Calculated properties

* amorphous SiO2 with 4.1 OH per 100 Å² of surface, reaction [C4H10O2Si]H* + RuO4 → [C4H10O2Si]ORuO2(OH)* at a full inhibitor layer of butyltrihydroxysilane (bound by Si(nBu)(OH)3 + H* → SiC4H11O2* + H2O; 2.8 per nm²), less one molecule per cell,, 1.45 nm² surface unit cell: rev-vdW-DF2//r2SCAN+rVV10 (remark: not checked against measurements; an unconfirmed saddle; one patch of a glass that a learned potential made; the slab has a lower form) apparent activation energy relative to the separated reactants 0.60 eV, reaction barrier from the adsorbed state 1.12 eV
* BCl3 adsorbed on θ-TaN(0001) whose next N layer is fully replaced by NH, coverage 1.12 × 10¹⁴ cm⁻², molecular state: vdW-DF2 (remark: not checked against measurements; an idealized termination; a bond of the surface opens) adsorption energy, negative when adsorption is favourable -0.30 eV
* amorphous gallium-zinc oxide (2:1 Ga:Zn), Ga atom (bonded to 4 O; 3.98 Å from the defect) at interstitial H (charge +1; as a hydroxyl; nearest metals Ga at 2.2 Å, Ga at 2.3 Å, Ga at 2.6 Å, Ga at 2.8 Å and Ga at 3.4 Å): LAK on r2SCAN geometries (remark: such values missed their lab check; a learned potential made the glass) nuclear quadrupole coupling constant C_Q of ⁷¹Ga -10.4 MHz
* bare ruthenium(0001), bis(ethylcyclopentadienyl)ruthenium adsorbed on a full inhibitor layer of aniline (bound by aniline → C6H6N* + ½ H2; 1.9 per nm²), less one molecule per cell,, 1.57 nm² supercell, gas pressure 10 Pa: transition-state theory on rev-vdW-DF2//r2SCAN+rVV10 (remark: not checked against measurements; with estimated vibrations) log10 of the equilibrium fractional coverage by the intact molecule at 250 °C, ignoring reactions 0.0
* AlNi [#221], W substituting for Ni (W_Ni): RPBE on r2SCAN geometries (remark: not checked against measurements) solution energy of W relative to bulk W and bulk Ni 2.48 eV
* (110) surface of CuI, reaction Cu* + I* + HNMe2(g) → Cu vacancy + Cu(NMe2)(g) + HI(g) at a top Cu atom (originally bonded to 3 I), surface unit cell of 1.52 nm²: ωB97M-V//r2SCAN+rVV10 (remark: r2SCAN+rVV10 missed its lab check on which materials etch; includes a rearrangement of the surface; the vacancy's form may be peculiar to r2SCAN+rVV10) energy of the overall reaction per atom removed 6.06 eV
* amorphous multicomponent oxide with In, Ga and Zn cations in a mole ratio of 1:3:2, In atom (bonded to 5 O; 2.60 Å from the defect) at interstitial H (charge -1; as a hydroxyl; nearest metals Ga at 2.4 Å, Ga at 2.4 Å, In at 2.6 Å, In at 2.6 Å and Ga at 3.0 Å): LAK on r2SCAN geometries (remark: such values missed their lab check, which had only other elements; a learned potential made the glass; it may ionize in a larger cell; metals trap two of the electrons, and in HSE06 such forms are almost never as stable as charge +1) ¹¹⁵In NQCC (C_Q) 163 MHz
* gaseous PtF4, 10 Pa diluted in 100 Pa N2: unimolecular rate theory on PBE0-D3(BJ) (remark: the same calculation in ωB97M-V missed its lab check on main-group rates; spin-orbit coupling is treated only roughly) log₁₀ k_uni,tot (s⁻¹), upper bound for one-step decomposition at T = 100 °C -24.1, log₁₀ k_uni,tot (s⁻¹), upper bound for one-step decomposition at T = 200 °C -16.1, log₁₀ k_uni,tot (s⁻¹), upper bound for one-step decomposition at T = 300 °C -11.0, log₁₀ k_uni,tot (s⁻¹), upper bound for one-step decomposition at T = 400 °C -7.5, T(k_tot,upper = 0.01 s⁻¹) for one-step unimolecular decomposition 665 °C
* a-Al2O3/a-SiO2 stack, O atom (bonded to 1 Si at 1.73 Å and 2 Al at 1.83 to 1.85 Å; 4.2 Å from the defect's centre; 1.3 Å into the amorphous Al2O3 from the interface) at an O vacancy with added H (charge -1; 1.2 Å into the amorphous Al2O3 from the interface) in a stack: HSE06 ΔSCF (remark: atoms' shifts narrowly missed their lab check; one small model of the interface; atoms move off their sites) O 1s core-level shift with respect to the mean binding energy in the interior of a-Al2O3 without the defect -0.47 eV
* pair of neutral Al and Zr atoms in vacuum, lowest electronic state found, unrestricted calculation: scalar-relativistic r2SCAN net number of unpaired electrons at 0.5 Å 3, net number of unpaired electrons at 0.6 Å 1, net number of unpaired electrons at 0.7 Å 1, net number of unpaired electrons at 0.8 Å 1, net number of unpaired electrons at 0.9 Å 3, net number of unpaired electrons at 1 Å 3
* hydrogen interstitial (H_i) in a-In-Ga-Zn-O with In:Ga:Zn = 10:1:1, sample #7, 177 atoms: DFT-HSE06 (remark: a learned potential made the glass; not checked against measurements; the RPA puts such levels lower in energy) conduction band minimum minus the (+1/-1) transition level from the lowest formation energy over sites in each charge state (only the hydride included for -1) -1.03 eV, energy separation EC − ET for the +1/-1 transition between the lowest-energy sites of the two charge states -0.70 eV
* an adlayer of atomic Cl on Al-terminated Al3Ta(110), 1.4 nm² cell: RPBE//rev-vdW-DF2 (remark: not checked against measurements; the surface itself rearranges) integral formation energy per adsorbate at 7.2 nm⁻², referred to gaseous Cl2 -1.93 eV, integral formation energy per adsorbate at 8.6 nm⁻², referred to gaseous Cl2 -1.85 eV, integral formation energy per adsorbate at 10.0 nm⁻², referred to gaseous Cl2 -1.73 eV